formula	system	method	remark	result
H interstitial in amorphous In-Nb-O (In:Nb = 5:1)	averaged over sites	r2SCAN + transition-state theory	a learned potential made the glass; not checked against measurements	base-10 logarithm of the transition-state-theory rate (per second) of the lowest-barrier proton migration step to another O, q = +1, 100 °C 5.2; base-10 logarithm of the transition-state-theory rate (per second) of the lowest-barrier proton migration step to another O, q = +1, 250 °C 7.4; base-10 logarithm of the transition-state-theory rate (per second) of the lowest-barrier proton migration step to another O, q = +1, 400 °C 8.6
non-crystalline In-Zn oxide of metal composition In:Zn = 2:1	O atom (bonded to 3 In; 2.96 Å from the defect) at an O vacancy holding one H (charge +1; as H on metal; the missing O was bonded to 3 In; nearest metals In at 1.7 Å, In at 2.0 Å, In at 3.3 Å, Zn at 3.5 Å and In at 3.6 Å)	LAK on r2SCAN geometries	such values missed their lab check; a learned potential made the glass; includes a lasting rearrangement of the glass	electric quadrupole coupling constant C_Q of the O-17 nucleus 4.04 MHz